DFT results

With r2SCAN+rVV10, we obtain for Mo(110) on top of BaO(001) an interfacial spacing d of 2.43 Å.